compound	case	functional	remark	result
FE KNbO3 (tetragonal, P4mm, (001) orientation) between the Ru-terminated faces of two RuAl(001) electrodes shorted together	16-cation-plane film, NbO2-terminated at the bottom and KO-terminated at the top, RuAl (CsCl type) strained to the film in-plane lattice, sharp interfaces, single domain, polarization up, toward the top electrode	r²SCAN+rVV10	not checked against measurements; the electrode is strained by up to 5.8%; carriers spilled into the film in r2SCAN+rVV10, so barriers and fields reflect a pinned band edge, not the interface	out-of-plane zero-field polarization of the structure at the film center 26.7 μC/cm²
cubic Y2O3	N_O-Ca_Y, charge +2, spin 1, on the Y site with 6 O at a mean 2.28 Å, about C1 symmetry, nucleus: O with 4 Y at 2.28 to 2.31 Å, 2.89 Å from the atom with the most spin	DFT-HSE06	-	p contribution to the site's PAW-sphere spin magnetisation 0.021 electrons
subsurface F interstitial at the Si-terminated Mo3Si(110) surface	least tightly bound of 3 adsorbed F per cell (4.4 per nm²), incorporated at its most favorable site up to 2.15 Å into the slab, with the others kept on the surface	rev-vdW-DF2	-	vertical position of F above the clean surface's outermost atoms -2.62 Å; distance from the fluorine atom to its nearest silicon neighbor 1.84 Å; distance from the fluorine atom to its nearest molybdenum neighbor 2.11 Å; nearest-neighbor F–F distance between this atom and the rest of the layer 5.61 Å; Bader effective charge of F -0.92 e
HfO2 (polar orthorhombic Pca2₁) doped with Be on 3.12% of the cation sublattice and charge-balanced by vacancies on 1.56% of O sites	ε_biax = -2%, (111) film, one Hf31BeO63 SQS, monodomain, axes: 1 long, 3 along P (P = 0 in fluorite)	r²SCAN+rVV10	not checked against measurements	stiffness tensor element c44 97 GPa; stiffness tensor element c55 105 GPa; stiffness tensor element c66 140 GPa
α-quartz GeO2	N_O defect, spin-polarized, total moment 2 μB at charge state +1 and 1 μB at charge state 0	HSE06 + one-dimensional multiphonon theory	the same atoms are lower as another defect; from an extrapolated curve; other routes probably dominate; depends on where the coupling is taken; such values missed their lab check badly, and real capture can be far faster	electron capture cross section by direct multiphonon emission at 300 K for the defect in charge state +1 4.1e-22 cm²; electron capture cross section by direct multiphonon emission at 150 K for the defect in charge state +1 3.6e-24 cm²; electron capture cross section by direct multiphonon emission at 450 K for the defect in charge state +1 2.1e-20 cm²; electron capture coefficient Cn at 300 K by direct multiphonon capture, initial charge state +1 7.5e-15 cm³/s; Ea of the electron capture cross section around 300 K, defect initially in charge state +1 0.23 eV
a-In–Ga–Zn–O with cation ratio In:Ga:Zn = 2:1:2	In atom (bonded to 6 O; 3.86 Å from the defect) at interstitial H (charge -1; as a hydroxyl; nearest metals Zn at 2.6 Å, Zn at 2.7 Å, In at 2.7 Å, Ga at 3.0 Å and Zn at 3.2 Å)	LAK on r²SCAN geometries	such values missed their lab check, which had only other elements; a learned potential made the glass; it may ionize in a larger cell; metals trap two of the electrons, and in HSE06 such forms are almost never as stable as charge +1; includes a lasting rearrangement of the glass	quadrupole coupling constant C_Q of ¹¹⁵In 118 MHz
amorphous In-Ga oxide (In:Ga = 1:1)	O atom (bonded to 3 In and 1 Ga; 3.48 Å from the defect) at interstitial H (charge -1; as a hydroxyl; nearest metals In at 2.5 Å, In at 2.5 Å, In at 2.6 Å, In at 2.8 Å and Ga at 3.0 Å)	HSE06 on r²SCAN geometries	such values missed their lab check; a learned potential made the glass; metals trap two of the electrons, and in HSE06 such forms are almost never as stable as charge +1; includes a lasting rearrangement of the glass	¹⁷O quadrupolar coupling constant C_Q 1.82 MHz
an O vacancy holding one H in amorphous In-Ga-Sn oxide (In:Ga:Sn = 1:1:1)	charge +1, with H bonded to Ga at 1.64 Å, In at 2.30 Å, Sn at 2.32 Å, and 2.40 Å from the nearest O	DFT-r2SCAN	a learned potential made the glass; this method's wavenumbers just missed their lab check	wavenumber of the stiffest harmonic H mode 1643 1/cm; Bader charge of the hydrogen atom -0.50 e